Simulation summary

RPBE on r2SCAN geometries predicts that solute Fe atoms in TaN (P$\bar{6}$2m, hexagonal) (chemical potentials bounded by the elemental phases or spontaneous vacancy formation, competing compounds not considered) (remark: not checked against measurements; may not be converged with the cell's size; this route is in doubt) has an equilibrium activation energy of diffusion as an interstitial, from its most stable site (Ta-rich) of 5.17 eV and an equilibrium activation energy of diffusion as an interstitial, from its most stable site (N-rich) of 7.14 eV.